formula	system	functional	remark	result
amorphous Al<sub>2</sub>O<sub>3</sub> surface with an OH density of 7.2 nm⁻²	reaction O-H* + MoO2Cl2 → O-MoO2Cl* + HCl at a full inhibitor layer of CF3C2H4SH (bound by CF3C2H4SH + OH* → C3H4SF3* + H2O; 2.7 per nm²), 1.11 nm² supercell	optB88-vdW//r²SCAN+rVV10	not checked against measurements; an unconfirmed saddle; one patch of a glass that a learned potential made; the slab has a lower form	transition-state energy relative to the separated reactants -0.07 eV; ΔE‡ (from the adsorbed state) 1.36 eV
clean Co(0001) surface	reaction [C4H9S]* + Ru(EtCp)2 → EtCp* + [C4H9S]Ru(EtCp) (Ru(EtCp)2 = bis(ethylcyclopentadienyl)ruthenium) at a full inhibitor layer of butanethiol (bound by BuSH → C4H9S* + ½ H2; 6.1 per nm²), less one molecule per cell,, 1.47 nm² supercell	r²SCAN+rVV10	not checked against measurements; a structure isn't fully relaxed; an inhibitor lifts off the surface, over an unknown barrier; from a constrained structure, not a true saddle	transition-state energy relative to the separated reactants 3.24 eV; ΔE‡ (from the adsorbed state) 3.82 eV
amorphous Si<sub>3</sub>N<sub>4</sub> with surface densities of 4.3 NH<sub>2</sub> and 4.3 NH per nm²	reaction N-H* + Ru(acac)3 → N-Ru(acac)2* + Hacac (Ru(acac)3 = tris(acetylacetonato)ruthenium) at a full inhibitor layer of acetic acid (bound by AcOH + NH2* → C2H3O2* + NH3; 4.3 per nm²), less one molecule per cell,, 1.16 nm² supercell	r²SCAN+rVV10	not checked against measurements; from a constrained structure, not a true saddle; its edge-sharing tetrahedra may be unusually reactive; one patch of a glass that a learned potential made; the slab has a lower form	transition-state energy relative to the separated reactants 1.45 eV; ΔE‡ (from the adsorbed state) 2.63 eV; shift of the transition-state energy by the inhibitor, inhibited less uninhibited surface, each at its best site 1.00 eV
Si(100)-(2×1), with one Cl on each dimer atom	etch step (*Ge)2(*GeCl)SiCl + Cl(g) → (*Ge)2SiCl2 + *GeCl• (Cl• breaking the Si-Ge dimer bond, from the Si side; Ge in place of three of the site's Si neighbours), 1.18 nm² cell	r²SCAN+rVV10	this method missed its lab check on barriers; its electronic state is in doubt; other bonds change too; semilocal DFT tends to lower or remove radicals' barriers; the etchant has already bound at the start; the saddle may be that of another motion; without the halogen atom's spin-orbit coupling	transition-state energy relative to the separated reactants -1.06 eV
amorphous TiO<sub>2</sub> surface with an OH density of 4.1 nm⁻²	reaction [C5H5N]H* + HfCl4 → [C5H5N]HfCl3* + HCl at a full inhibitor layer of pyridine (bound by pyridine + H* → C5H6N*; 1.4 per nm²), 1.46 nm² supercell	ωB97M-V//r²SCAN+rVV10	not checked against measurements; a lower path may exist; an unconfirmed saddle; one patch of a glass that a learned potential made; the reference layer relaxed to a lower form	transition-state energy relative to the separated reactants -0.11 eV; ΔE‡ (from the adsorbed state) 1.73 eV
bare Cu(111)	reaction HfCp(NMe2)3 → Hf(C5H5)(NMe2)2* + NMe2* (HfCp(NMe2)3 = (cyclopentadienyl)tris(dimethylamido)hafnium) at a full inhibitor layer of hexafluoroacetylacetone (enol) (bound by Hhfac → C5HO2F6* + ½ H2; 2.7 per nm²), 1.48 nm² cell	optB88-vdW//r²SCAN+rVV10	not checked against measurements; from a constrained structure, not a true saddle; the inhibitors move aside, over an unknown barrier	transition-state energy relative to the separated reactants 1.87 eV; ΔE‡ (from the adsorbed state) 2.72 eV; shift of the transition-state energy by the inhibitor, inhibited less uninhibited surface, each at its best site 2.27 eV
clean Ru(0001) surface	reaction Hf(NMe2)4 → Hf(NMe2)3* + NMe2* (Hf(NMe2)4 = tetrakis(dimethylamido)hafnium) at a full inhibitor layer of 1,3-dimethylimidazol-2-ylidene (bound by IMe → C5H7N2* + ½ H2; 3.8 per nm²), 1.57 nm² supercell	optB88-vdW//r²SCAN+rVV10	not checked against measurements; from a constrained structure, not a true saddle	transition-state energy relative to the separated reactants 6.55 eV; ΔE‡ (from the adsorbed state) 7.42 eV; shift of the transition-state energy by the inhibitor, inhibited less uninhibited surface, each at its best site 9.11 eV
bare W(110)	reaction HfCp(NMe2)3 → C11H22HfN3* + H* (by C-H scission; HfCp(NMe2)3 = (cyclopentadienyl)tris(dimethylamido)hafnium) at a full inhibitor layer of benzenethiol (bound by PhSH → C6H5* + S* + ½ H2; 2.0 per nm²), 1.48 nm² cell	optB88-vdW//r²SCAN+rVV10	not checked against measurements	transition-state energy relative to the separated reactants -0.31 eV; ΔE‡ (from the adsorbed state) 0.85 eV; shift of the transition-state energy by the inhibitor, inhibited less uninhibited surface, each at its best site 2.21 eV
amorphous SiO<sub>2</sub> surface with an OH density of 4.1 nm⁻²	reaction O-H* + Hf(NMe2)4 → O-Hf(NMe2)3* + HNMe2 (Hf(NMe2)4 = tetrakis(dimethylamido)hafnium) at a full inhibitor layer of CF3COOH (bound by CF3COOH + OH* → C2O2F3* + H2O; 3.4 per nm²), 1.45 nm² supercell	HSE06-D3(BJ)//r²SCAN+rVV10	not checked against measurements; from a constrained structure, not a true saddle; one patch of a glass that a learned potential made; the slab has a lower form	transition-state energy relative to the separated reactants 0.57 eV; ΔE‡ (from the adsorbed state) 0.93 eV
amorphous HfO2 with 6.7 OH per nm²	reaction O-[C5H13O2Si]* + HfCp(NMe2)3 → O-Hf(C5H5)(NMe2)2* + [C5H13O2Si]NMe2* (HfCp(NMe2)3 = (cyclopentadienyl)tris(dimethylamido)hafnium) at a full inhibitor layer of trimethoxy(propyl)silane (bound by Si(nPr)(OMe)3 + H* → SiC5H13O2* + CH4O; 2.5 per nm²), less one molecule per cell,, 1.19 nm² cell	ωB97M-V//r²SCAN+rVV10	not checked against measurements; a higher saddle may lie on the way; an unconfirmed saddle; one patch of a glass that a learned potential made	transition-state energy relative to the separated reactants 0.68 eV; ΔE‡ (from the adsorbed state) 1.87 eV
phosphosilicate glass (PSG) with P:Si = 1:8 (Si<sub>32</sub>P<sub>4</sub>O<sub>74</sub> model)	reaction Si-O + HF → Si-F + H-O of one molecule with one Si-O bond, scissile bond of 1.63 Å chosen to give a low-energy product, attacked Si center 4-fold coordinated by O, departing O 2-fold by Si with a bond angle of 156°	r²SCAN+rVV10	barely checked against measurements; the glass is a bond-switching model; probably about 0.2 eV too low, to judge by coupled cluster on molecules	TS energy (relative to the isolated molecule and bare glass) 1.01 eV; reaction barrier measured from the molecule's most stable state beside the bond 1.08 eV
hydrogenated amorphous silicon carbonitride (a-SiCN:H, 39 at.% H, Si<sub>36</sub>N<sub>22</sub>C<sub>28</sub>H<sub>54</sub> cell)	reaction Si-N + H2 → Si-H + H-N of one molecule with one Si-N bond, lowest value found among bonds of this type	r²SCAN on r²SCAN+rVV10 geometries	barely checked against measurements; the glass is a bond-switching model; probably about 0.2 eV too low, to judge by coupled cluster on molecules; the attacked bond doesn't fully break	TS energy (relative to the isolated molecule and bare glass) 1.67 eV
Cu<sub>2</sub>O(100) with 5.6×10¹⁴ cm⁻² bridging OH (copper native oxide model)	reaction HfCl4 → HfCl3* + Cl* at a full inhibitor layer of (dimethylamino)trimethylsilane (bound by SiMe3(NMe2) + H* → SiC3H9* + C2H7N; 2.8 per nm²), 1.43 nm² supercell	optB88-vdW//r²SCAN+rVV10	not checked against measurements	transition-state energy relative to the separated reactants 0.82 eV; ΔE‡ (from the adsorbed state) 1.31 eV; shift of the transition-state energy by the inhibitor, inhibited less uninhibited surface, each at its best site 1.80 eV
clean (100) surface of TiN	reaction Hf(NMe2)4 → C8H23HfN4* + H* (by C-H scission, on the surface's metal atoms; Hf(NMe2)4 = tetrakis(dimethylamido)hafnium) at a full inhibitor layer of aniline (bound by aniline → C6H6N* + ½ H2; 4.5 per nm²), 1.78 nm² supercell	rev-vdW-DF2//r²SCAN+rVV10	not checked against measurements; from a constrained structure, not a true saddle	transition-state energy relative to the separated reactants 3.01 eV; shift of the transition-state energy by the inhibitor, inhibited less uninhibited surface, each at its best site 4.52 eV
sp²-bonded amorphous BN	reaction B-N + H2 → B-H + H-N of one molecule with one B-N bond, a single typical 1.46 Å bond between the attacked B (bound to 3 N) and the leaving N (bound to 3 B, angles to the bond 119° and 129°)	r²SCAN+rVV10	barely checked against measurements; the glass is a bond-switching model; probably about 0.2 eV too low, to judge by coupled cluster on molecules; the attacked bond doesn't fully break	TS energy (relative to the isolated molecule and bare glass) 1.92 eV; reaction barrier measured from the molecule's most stable state beside the bond 2.08 eV
clean Mo(110) surface	reaction GaMe3 → C3H8Ga* + H* (by C-H scission; GaMe3 = trimethylgallium) at a full inhibitor layer of (dimethylamino)trimethylsilane (bound by SiMe3(NMe2) → SiC5H14N* + ½ H2; 2.0 per nm²), 1.54 nm² supercell	optB88-vdW//r²SCAN+rVV10	not checked against measurements; other bonds change too; the inhibitors move aside, over an unknown barrier; the top may be a constrained point on the way into the layer	transition-state energy relative to the separated reactants 0.33 eV; shift of the transition-state energy by the inhibitor, inhibited less uninhibited surface, each at its best site 1.41 eV
non-crystalline MgSiO<sub>3</sub>	reaction Si-O + NH3 → Si-NH2 + H-O of one molecule with one Si-O bond, at one 1.56 Å bond picked for a low transition state and for a low product, with the attacked Si bonded to 4 O, and the leaving O to 1 Si and 1 Mg at an angle of 135° to the bond	rev-vdW-DF2 on r²SCAN+rVV10 geometries	barely checked against measurements; a learned potential made the glass; other bonds change too; probably about 0.2 eV too low, to judge by coupled cluster on molecules; the search is unsure in glasses with a metal; the attacked bond doesn't fully break; a higher saddle may lie on the way	TS energy (relative to the isolated molecule and bare glass) 0.42 eV
amorphous Ta<sub>2</sub>O<sub>5</sub> surface with an OH density of 4.7 nm⁻²	reaction Hf(NEtMe)4 → Hf(NEtMe)3* + NEtMe* (Hf(NEtMe)4 = tetrakis(ethylmethylamido)hafnium), 1.27 nm² supercell	r²SCAN+rVV10	this method missed its lab check on barriers; one patch of a glass that a learned potential made; other bonds change too; the slab has a lower form	transition-state energy relative to the separated reactants -1.46 eV
a-SiC:H with 42 at.% H (modeled as Si<sub>40</sub>C<sub>44</sub>H<sub>60</sub>)	reaction Si-CH3 + H2O → Si-OH + CH4 of one molecule with one Si-CH3 bond, at one 1.88 Å bond picked for a low transition state, with the attacked Si bonded to 2 C and 2 Si, and the leaving C to 3 H and 1 Si at angles of 108°, 109° and 114° to the bond	PBE0-D3(BJ) on r²SCAN+rVV10 geometries	barely checked against measurements; the glass is a bond-switching model; probably about 0.2 eV too low, to judge by coupled cluster on molecules	TS energy (relative to the isolated molecule and bare glass) 1.71 eV; reaction barrier measured from the molecule's most stable state beside the bond 1.89 eV